DFT results

A freestanding 2.99-nm-thick (0001)-oriented thin film of ruthenium metal in P6_3/mmc (14 atomic layers thick, top surface covered by an ordered nitrogen overlayer at 7.9 atoms nm⁻²) was studied in r²SCAN (remark: not checked against measurements), where its adsorption energy per N atom (against ½ N2, negative if bound, without zero-point energy) equals -0.66 eV.

an adatom of scandium on the L12 Al3Sc(100) surface terminated by both aluminum and scandium (unreconstructed surface, lowest-energy termination) was studied in GGA-PBEsol (remark: not checked against measurements; uses lower magnetic states in which it wasn't relaxed), where its effective formation energy (against the bulk, stoichiometric crystal at 300 °C) equals 2.62 eV.

the gas-phase reaction AlMe2(NC4H8) → AlMe2 + NC4H8 (NC4H8: pyrrolidino) was studied in CCSD(T)//PBE0-D3(BJ) (remark: not checked against measurements), where its bond dissociation enthalpy at 298 K equals 397.5 kJ/mol.

Within r²SCAN, an In atom (bonded to 5 O; 3.43 Å from the defect) at an O vacancy holding one H (charge -1; as H on metal; the missing O was bonded to 2 In and 1 Ga; nearest metals Ga at 1.6 Å, In at 2.3 Å, Ga at 3.3 Å, In at 3.6 Å and In at 3.7 Å) in amorphous InGaZnO4 of low density (4.75 g/cm³) (remark: not checked against measurements; a learned potential made the glass; metals trap two of the electrons, and in HSE06 such forms are almost never as stable as charge +1; without the cell's charged background, about 0.2 eV higher per unit of positive charge; with the core hole its sign may differ) is found to have an initial-state In 1s binding-energy shift (relative to its element's mean in the defect-free film) of -0.11 eV and an initial-state In 1s binding-energy shift (relative to the same atom without the defect) of 0.08 eV.

Within RPBE//rev-vdW-DF2, cyclo[CH(O)CHCHCHCH]_ads → Cp_ads + O_ads on the (110) facet of Mo is found to have an activation barrier from the adsorbed reactant of 0.28 eV.

an isolated Li⁰–Mo⁰ atom pair (ΔE = E_pair − ΣE_atom, lowest electronic state identified) was studied in scalar-relativistic MP2 (remark: not checked against measurements), where its interaction energy (0.8 Å apart) equals 66.69 eV, its interaction energy (0.9 Å apart) equals 42.58 eV, its interaction energy (1 Å apart) equals 27.35 eV, its interaction energy (1.1 Å apart) equals 17.83 eV, its interaction energy (1.2 Å apart) equals 11.99 eV and its interaction energy (1.3 Å apart) equals 8.359 eV.

Within rev-vdW-DF2, the surface reaction C2H5* + O* ⟶ C2H4* + OH* on the Rh(111) slab is found to have a C-H distance in the transition state (breaking bond) of 1.43 Å, a H-O distance in the transition state (forming bond) of 1.38 Å, a magnitude of the transition state's imaginary frequency (rigid slab) of 1447 cm-1, a net Bader charge on the adsorbate in the transition state of -0.65 e and a zero-point correction to the forward barrier of -0.17 eV.

Within HSE06 (relaxed in HSE06), Cl_O in amorphous In-Zn oxide (In:Zn = 1:2) (for EF at the conduction band minimum and ½Cl2 and ½O2 reservoirs, at the oxygen site formerly bound to zinc at 1.96 and 2.03 Å and indium at 2.06 and 2.46 Å) (remark: a learned potential made the glass; not checked against measurements; one site in one model; the ion has left its site, so it's more like an interstitial near a neutral vacancy) is found to have a formation energy (charge -1) of 1.98 eV.

an Ni atom inserted into amorphous SiO2 (charge 0 e, most stable site in each amorphous cell, cell-averaged) was studied in r²SCAN (remark: this method missed its lab check; a learned potential made the glass), where its distance from Ni to its nearest atom equals 1.79 Å.

The reaction [C5H7O2]* + Hf(MeCp)2Me(OMe) → Me* + [C5H7O2]Hf(MeCp)2(OMe)* (Hf(MeCp)2Me(OMe) = methoxo(methyl)bis(methylcyclopentadienyl)hafnium) at a full inhibitor layer of acetylacetone (enol) (bound by Hacac + OH* → C5H7O2* + H2O; 3.3 per nm²) on a-HfO2 (6.7 OH/nm²) (1.19 nm² supercell) was studied in r²SCAN+rVV10 (remark: not checked against measurements; a product has no bond to the surface, and might desorb; one patch of a glass that a learned potential made), where its reaction energy (from the separated reactants to the adsorbed products) equals 0.01 eV.

Within RPBE on rescaled rev-vdW-DF2 geometries, C in place of one Al atom 4.2 Å below the Al/Ni-terminated NiAl(110) surface (C relaxes off the site) (remark: the same calculation in rev-vdW-DF2 missed its lab check on pure metals; metastable, as a structure with a displaced host atom lies lower) is found to have a substitution energy (C taken from gaseous CH4 minus 2 H2, Al returned to solid Al) of 5.54 eV.

Within ωB97X-D3(BJ), the pre-reactive complex for the protonolysis reaction BBr3 + HCOOH → BBr2OCHO + HBr in the gas phase (spin-zero state) is found to have a H-Br distance (bond that the reaction forms) of 2.19 Å and a H-Br Mayer bond order (bond that the reaction forms) of 0.16.

O-deficient site (V_O) with added H close to the a-HfO2/a-InGa3Zn2O8 interface (1.4 Å into the a-InGa3Zn2O8 from interface 1) was studied in r²SCAN (remark: one site in one model; one charge is only metastable; the glass itself may hold the carrier; the passivant doesn't stay bonded at the defect; includes a wider rearrangement of the stack; its depth differs with its charge; the same calculation in HSE06 missed its lab check), where its transition level above valence band of amorphous InGa3Zn2O8 (+3/+1) equals 2.31 eV.

O-deficient site (V_O) with added Cl close to the a-Al2O3/a-InGaZnO4 interface (2.0 Å into the a-Al2O3 from interface 1) was studied in HSE (remark: one site in one model; a lower structure may be missing; not checked against measurements), where its passivation reaction energy (negative if exothermic) exchanging atoms with Cl2 molecules (Fermi level at mid-gap of amorphous InGaZnO4) equals -0.58 eV and its passivation reaction energy (negative if exothermic) from HCl, releasing 1/2 H2 (Fermi level at mid-gap of amorphous InGaZnO4) equals 0.40 eV.

Within r²SCAN-D4//ωB97X-D3(BJ), the process e⁻ + BH(CO) → BH⁻ + CO (DEA, gas phase) (remark: not checked against measurements) is found to have a thermochemical threshold energy at 0 K of 2.32 eV.

Within rev-vdW-DF2, clean NiSi(010) with adsorbed SO2, face indexed in Pnma with b the shortest axis (undissociated, 0.89 molecules/nm²) (remark: may include a relaxation of the slab itself; the thin slab distorts; the surface is metastable, as it has a lower form) is found to have a shortest bond from adsorbate O to surface Si of 1.73 Å.